Calculations on As-doped 2H-MoS2 (P63/mmc) with 1.56% of S sites substituted (5.8×10²⁰ cm⁻³) (layered bulk, periodic dopants (q = 0), undoped r2SCAN+rVV10 cell, w/o SOC) with TASK on r2SCAN+rVV10 geometries (remark: not checked against measurements) yield an impurity scattering potential for holes (rms matrix element times cell volume) at q = 0.57 Å⁻¹ and 0.48 eV from the valence band edge of 61 eV Å³.

With ωB97M-V/SMD//B3LYP-D4, we obtain for the aqueous cleavage of the Si-O bond of Si(OH)2F-OH by F⁻ with NH4⁺ (microsolvated by 3 additional H2O, c(preassociated etchant) = 1 mol/L, associative path) (remark: this method missed its lab check; a structure keeps a stray imaginary mode) a Gibbs free energy change from the separated reactants to the second intermediate, an adduct, at 25 °C of 40.4 kJ/mol.

Calculations on an In atom (with a share of the trapped electrons; neighbours O at 2.16, 2.17, 2.24 and 2.31 Å; nearest metal Ga at 2.94 Å; 1.8 Å from the defect) at an O vacancy holding one H (charge -1; as H on metal; the missing O was bonded to 1 In and 2 Ga; nearest metals In at 1.8 Å, Ga at 1.8 Å, Ga at 2.4 Å, Ga at 3.2 Å and Ga at 3.3 Å) in amorphous 1:4:1 indium-gallium-zinc oxide with LAK on r2SCAN geometries (remark: such values missed their lab check, which had only other elements; a learned potential made the glass; metals trap two of the electrons, and in HSE06 such forms are almost never as stable as charge +1; the sign means little, as η is near 1) yield a ¹¹⁵In nuclear quadrupole coupling constant (C_Q) of -102 MHz and an EFG tensor asymmetry of 0.91.

With DD-RSH-CAM, we obtain for the point defect Ni_Al in CuAu-ordered AlAs2Ga (P-4m2) (ordered alloy) (remark: may be too deep; less sure for a partly filled d or f shell; this method missed its lab check) an E(0/-) - E_VBM of 0.33 eV and an E_CBM - E(0/-) of 1.68 eV.

Calculations on the Sb_Si–O_i complex in zinc-blende GeSi (F-43m) (ordered alloy, charge state -1) with r2SCAN (remark: such values missed their lab check; one k-point can split like atoms by about 0.3 eV) yield a mean Ge 2p BE shift vs. defect-free bulk in the initial-state approximation (2 atoms 3.7 Å from the defect centre, higher-valued of 2 groups at this distance) of -0.51 eV, an initial-state chemical shift of the germanium 2p binding energy for one atom 3.9 Å from the centre of the defect, referenced to the perfect lattice of -0.07 eV, an initial-state chemical shift of the silicon 2p binding energy for one atom 4.1 Å from the centre of the defect, referenced to the perfect lattice of -0.15 eV, an initial-state chemical shift of the silicon 2p binding energy for one atom 5.0 Å from the centre of the defect, referenced to the perfect lattice of -0.07 eV, a ΔEB(Ge 2p) relative to the perfect crystal (initial state, mean of 2 atoms 5.0 Å from the defect centre) of -0.64 eV and a ΔEB(Si 2p) relative to the perfect crystal (initial state, mean of 2 atoms 5.1 Å from the defect centre) of -0.08 eV.

Calculations on HfO2, tetragonal, S.G. P42/nmc, cation sites 3.12% La and 3.12% V (fully relaxed Hf30LaVO64 supercell, one special quasi-random structure) with PBEsol (remark: not checked against measurements; the tetragonal cell is distorted, and is tetragonal only on average) yield a mean high-frequency relative permittivity of 5.19.

With r2SCAN+rVV10, we obtain for polar orthorhombic (Pca21) ZrO2 with La on 6.25% of the cation sites and compensating vacancies on 1.56% of the O sites (uniform cation-plane-crossing switching path through Pbcm (oxygen crosses), (111) film, ε_biax = -3%, one quasirandom Zr30La2O63 cell) a mean anion displacement relative to the cations of 0.657 Å and an effective charge of an anion over its travel of -2.02 e.

Calculations on WOF(ads) → WF(ads) + O(ads) on tetragonal WSi2(112) (Si termination, O precoverage 9.6 nm⁻²) (slab cell with a surface area of 1.24 nm²) with r2SCAN+rVV10//rev-vdW-DF2 (remark: the same calculation in rev-vdW-DF2 missed its lab check on clean surfaces' barriers; the surface itself rearranges; the layer rearranges into a lower form than its reference; an adsorbed state may be short-lived; the layer has a lower arrangement that the search missed; the barrier may be too high, as the path starts above the reactants' lowest state; the saddle has no imaginary mode on a rigid slab; the layer rearranges into a higher form than its reference, and a lower one may exist; the search may have missed a lower arrangement of the layer; may include a further rebuilding of the surface; the barrier may be too low, as DFT didn't follow the whole path) yield a reverse activation energy relative to the separately adsorbed products of 2.37 eV.

Calculations on an O atom (bonded to 3 In and 1 Ga; 2.67 Å from the defect) at an O vacancy holding two H (charge 0; as two H on metals; the missing O was bonded to 2 In and 1 Ga; nearest metals Ga at 2.0 Å, In at 2.0 Å, In at 2.2 Å, Ga at 3.2 Å and Ga at 3.4 Å) in amorphous 3:2:1 indium-gallium-zinc oxide with LAK on r2SCAN geometries (remark: such values missed their lab check; a learned potential made the glass) yield a ¹⁷O quadrupole coupling constant (C_Q) of 1.49 MHz.

With r2SCAN on HSE06 geometries, we obtain for the Si_Hf–N_i complex in monoclinic HfO2 (P21/c) (charge +2, spin 1/2, about C1 symmetry, nucleus: O with 1 N at 1.32 Å and 3 Hf at 2.26 to 2.74 Å, 1.32 Å from the atom with the most spin) a ¹⁷O CQ of -13.1 MHz and a net unpaired spin inside the atomic Voronoi polyhedron of 0.128 electrons.

Calculations on the recoil ejection of S from the surface of initially clean Mo(110) with 4.8 S atoms added per nm² (PKA: outermost S with 3 S–Mo bonds to the surface, E_PKA = 6.297 eV, direction: outward normal, cell: 0.84 nm², temperature: 0 K, one trajectory) with r2SCAN molecular dynamics yield a maximum restoring force on the S atom of 4.15 eV/Å, a displacement of S along the outward surface normal at the maximum restoring force of 0.70 Å, an outgoing angle θ_out measured from the normal as the S gets clear of the surface of 9 °, a lateral kinetic energy of the S atom as it clears the surface of 0.01 eV, a lattice kinetic energy as the departing S atom clears the slab of 0.13 eV and a displacement of the most displaced slab atom as the sulfur atom clears the surface of 0.20 Å.

Calculations on the band of the Mo-C stretch of C bonded to Mo and O (mixed with the skeletal bend at C bonded to Mo and O; 2 modes per cell) at the reacting site after the step Mo(CO)6 → Mo(CO)5* + CO* on bare W(110) (1.1 nm² cell) with rev-vdW-DF2 (remark: not checked against measurements; the product may have lower forms) yield a surface-normal component of the infrared intensity per cell of 1.6 km/mol.

Calculations on the point defect Ge_Zn in sphalerite SeZn (charge state +2) with PBEsol yield a Ge-Se bond length (4 nearest Se atoms) of 2.42 Å and a Ge–Se bond-stretching force constant (4 nearest Se neighbours) of 6.2 eV/Å².

With LAK on r2SCAN geometries, we obtain for an O atom (bonded to 2 Ga and 1 Zn; 3.29 Å from the defect) at interstitial H (charge -1; as a hydroxyl; nearest metals Ga at 2.5 Å, Ga at 2.8 Å, Ga at 2.8 Å, Ga at 2.8 Å and Zn at 3.2 Å) in Ga-Zn-O in the amorphous phase (Ga:Zn at. ratio 5:1) (remark: such values missed their lab check; a learned potential made the glass; metals trap two of the electrons) a ¹⁷O quadrupole coupling constant (C_Q) of 5.35 MHz.

With HSE06, we obtain for interstitial H near the interface of nitrided SiO2 on Si(110) (9.4 Å into the Si from interface 1, bonded to 2 Si at charge +1, bonded to 1 Si at charge -1) (remark: one site in one model; its depth differs with its charge) a net spin magnetic moment in charge state -1 of 0.00 Bohr magnetons, a nearest-neighbor distance of the H atom, to Si, charge state -1 of 1.702 Å and an atomic charge of H in the intrinsic atomic orbital basis, charge state -1 of -0.24 e.

Calculations on Re on Ga's site in wurtzite GaN (P63mc) (charge +2, 2 unpaired electrons, no free-carrier scattering, 1e20 defects/cm³) with r2SCAN + T-matrix and Boltzmann transport (remark: this method missed its lab check on dopants that give free carriers; leaves out scattering by the defect's spin or reorientation) yield a mean rate of pure mass-difference scattering of phonons by defects at 1 THz of 0.14 ns⁻¹, a mean rate of pure mass-difference scattering of phonons by defects at 1.5 THz of 0.91 ns⁻¹, a mean rate of pure mass-difference scattering of phonons by defects at 2 THz of 4.1 ns⁻¹, a mean rate of pure mass-difference scattering of phonons by defects at 3 THz of 79 ns⁻¹, a mean rate of pure mass-difference scattering of phonons by defects at 4 THz of 80 ns⁻¹ and a mean rate of pure mass-difference scattering of phonons by defects at 6 THz of 32 ns⁻¹.

Calculations on Mo diffusion along the Σ5 (001) twist grain boundary in fcc Rh with PBEsol (remark: the same calculation in r2SCAN missed its lab check) yield an Em(Mo_Rh–V_Rh) along [310] of 0.89 eV, an Em(Mo_Rh–V_Rh) along [-130] of 0.95 eV, a Mo interstitial/interstitialcy migration energy, [310] direction of 0.84 eV and a Mo interstitial/interstitialcy migration energy, [-130] direction of 0.84 eV.

Calculations on an N atom (in C12H29N3Ta; bonded to C and Ta, and to Si of the surface) of reacted Ta(NtBu)(NEt2)3 (split into C12H29N3Ta (on Si) and C4H10N (on Si)) on bare Si(100), with buckled dimers (p(2×2)) (coverage 0.42 per nm²) with r2SCAN+rVV10 (remark: other products may be lower) yield a N–C bond length of 1.49 Å, a N–Ta bond length of 1.93 Å, a d(N–Si_surf) of 1.82 Å and a z coordinate relative to the highest non-hydrogen atom of the slab without adsorbate of 1.5 Å.

With HSE06, we obtain for the Mg_Al–Si_Al complex in α-Al2O3 (R-3c) (charge -1, spin 1/2, about C1 symmetry, nucleus: O with 3 Al at 1.79 to 1.92 Å, 2.35 Å from the atom with the most spin) (remark: this charge is never the stable one) a Fermi contact hyperfine coupling a_iso of ¹⁷O of -108 MHz, a uniaxial hyperfine constant b of the oxygen-17 nucleus (A∥ = a + 2b) of -13.3 MHz, a ¹⁷O CQ of 2.60 MHz, an asymmetry parameter of the electric-field-gradient (EFG) tensor of 0.77, a net unpaired spin inside the atomic Voronoi polyhedron of 0.097 electrons and a Ns↑ − Ns↓ in the atom's PAW sphere of 0.012 electrons.

Calculations on Fe on Pb's site in PbZrO3 (Pbam) (on the 4g site with 4 O neighbours at a mean 2.50 Å) with HSE06 (remark: less sure for a partly filled d or f shell; the host's gap is unsure; this method missed its lab check) yield an E(2+/+) - E_VBM of 0.63 eV, an E_CBM - E(2+/+) of 3.29 eV, an E(+/0) - E_VBM of 1.60 eV, an E_CBM - E(+/0) of 2.32 eV, an E(0/-) - E_VBM of 3.40 eV and an E_CBM - E(0/-) of 0.52 eV.

Calculations on S on N's site with added H near the interface of Si3N4 on the polar faces of GaN (at a depth of 3.9 Å in GaN, measured from interface 1 between its Ga face (0001) and Si3N4) with r2SCAN (remark: one site in one model; not checked against measurements) yield a binding energy of H relative to an interstitial H 4.9 Å into the GaN, EF at the VBM of GaN (positive = bound) of -0.72 eV, a dissociation energy to interstitial H 4.9 Å inside the GaN, Fermi level at the middle of the GaN band gap of -0.72 eV and an E_bind(H) w.r.t. H_i 4.9 Å into GaN, positive if bound, EF at CBM(GaN) of -0.04 eV.

With HSE06 ΔSCF on r2SCAN+rVV10 geometries, we obtain for an N atom (in a molecule with no bond to the surface; bonded to 2 C and Hf; one of 3 alike) of intact adsorbed HfCp(NMe2)3 on β-Si3N4(0001) with 6.0 NH2 and 6.0 NH per nm² (coverage 0.67 per nm²) (remark: its lab check passed, but had no case like this) a N 1s binding energy (referenced to the vacuum level of the adsorbate-free surface, calibrated to one measured line) of 402.20 eV and a N 1s binding energy shift relative to the substrate peak of 1.76 eV.

With r2SCAN, we obtain for W at the coincidence interface of Cu(111) with Ti-terminated TiN(111) (one solute atom per 0.66 nm², matched at 4:3 surface cells, rotated by 30°, TiN strained by -2.4% and -2.4%) (remark: not checked against measurements; an idealized interface, with no sites tried inside the TiN) a segregation energy at the most stable site, relative to a substitutional site in bulk Cu (negative = favorable segregation) of -0.94 eV.

With r2SCAN, we obtain for a single Rh atom inserted into an amorphous SiCN:H network with 21 at.% H (cell average, taking the minimum-energy configuration from each cell) (remark: not checked against measurements; the glass is a bond-switching model; the guest binds to a flaw of the glass in some cells) an E(3+/+) - E_VBM of 0.09 eV and an E(+/-) - E_VBM of 0.90 eV.

Calculations on one F atom replacing one O atom in a-In2O3 (on a fourfold-coordinated O site with In neighbors at 2.09, 2.14, 2.21 and 2.27 Å in the defect-free host) with r2SCAN (remark: a learned potential made the glass; not checked against measurements; one site in one model) yield a Fermi level, counted upwards from the conduction band minimum, at which the ion takes two electrons and parts into a neutral O vacancy and a distant ion (charge +1) of 1.02 eV.

Calculations on polar orthorhombic (Pca21) HfO2 with Lu on 6.25% of the cation sites and compensating vacancies on 1.56% of the O sites (Hf30Lu2O63 SQS (one configuration), (001) film strained biaxially by -2%, collective polarization reversal, o-t-o path) with r2SCAN+rVV10 yield a mean anion displacement relative to the cations of 0.564 Å and an effective charge of an anion over its travel of -2.02 e.

With r2SCAN on r2SCAN+rVV10 geometries, we obtain for the 6-cation-layer free-standing (0001) slab of hexagonal wurtzite ZnO (P63mc) (2×2 in-plane supercell, A = 36 Å², 3 OH⁻ added to the positive termination and an equal number of H⁺ to the negative one) (remark: not checked against measurements; unsure, as the film's gap is nearly or fully closed in r2SCAN+rVV10; sensitive to the arrangement of H) a vacuum level difference between the polar faces (positive minus negative) of 2.24 eV.

Calculations on a surface Si atom (bonded to 3 O, and to N of the adsorbate; 1.7 Å below the adsorbate-free surface's top heavy atom) beside adsorbed atomic N on a-SiO2 (4.1 OH/nm²) (θ = 0.69 nm⁻²) with r2SCAN on r2SCAN+rVV10 geometries (remark: one small patch, and a learned potential made the glass; the surface is metastable, as it has a lower form; a bond of the surface opens) yield a ground-state Bader charge of Si of 3.17 e and a Bader charge on core-ionised Si, counting the hole's positive charge of 3.32 e.

With LC-ωPBE-D3(BJ)/SMD//B3LYP-D4 with no outer waters and a literature proton hydration energy, we obtain for [Bi(C2H8N2)(H2O)5]3+ = [Bi(C2H8N2)(OH)(H2O)4]2+ + H+ (aqueous) (ligand, in any protonation state: ethylenediamine) (remark: the same calculation in ωB97M-V/SMD missed its lab check; the method's mean absolute error on like measurements is 4.1 log units) a pK_a at 25 °C of 0.5.

With ωB97M-V/C-PCM//B3LYP-D4, we obtain for H3PO4-mediated hydrolysis of the Si-O bond in the Si(CH2SiH3)(OH)2-OSiH3 cluster (low-k film or silane monolayer model) in aqueous solution (3 added explicit waters, c(etchant) = 1 mol/L, along the associative path) (remark: this method missed its lab check; in ωB97M-V/SMD it lies below a neighboring minimum, so is no barrier from that side) a Gibbs energy change at 25 °C on going from the separated reactants to transition state 1 (Si-O formation accompanied by 3 H transfers) of 103.4 kJ/mol and a G(TS2) − G(separated reactants) for Si–O bond breaking with H transfer at 25 °C of 85.9 kJ/mol.

With r2SCAN with half a core hole, we obtain for an O atom (neighbours Ga at 1.82 Å (which has 4 O), In at 2.15 Å (6 O), In at 2.16 Å (6 O), In at 2.56 Å (6 O)) in In-Ga-O in the amorphous phase (In:Ga at. ratio 2:1) (defect-free, melt-quenched sample 5, broadened by 1 eV, energy scale aligned to the experimental peak of ZnO) (remark: not checked against measurements; a learned potential made the glass) an O K-edge absorption cross section at the 1st of 3 peaks of 1.00 Mb, a maximum cross-section σ_max of O K-edge absorption peak 2 of 3 of 0.80 Mb and an O K-edge XANES peak cross-section (peak 3 of 3) of 1.09 Mb.

With r2SCAN on r2SCAN+rVV10 geometries, we obtain for a C atom (bonded to 2 H and 2 C; one of 2 alike) of intact adsorbed trimethyl(pyrrolidino)silane on OH-terminated anatase TiO2(001) (4.7 terminal OH nm⁻²) (θ = 0.78 nm⁻²) (remark: the real surface's full reconstruction is left out; at best metastable, as a reacted form is lower) a ground-state Bader charge of C of 0.07 e, a Bader charge on core-ionised C, counting the hole's positive charge of -1.06 e, an adsorbate Bader electron gain in the core-hole state (overstates charge transfer) of 0.11 and a highest minus lowest initial-state C 1s core-level shift (CLS) among like atoms of 0.09 eV.